Simulation summary

When C12H10O2S2 in P21/c is calculated with r²SCAN+rVV10, the mean electron mass is 1.90 m_e.
We ran r²SCAN+U on Ca3Fe2Zr2SiO12 in I41/acd and found that its mean electron mass is 38.00 m_e.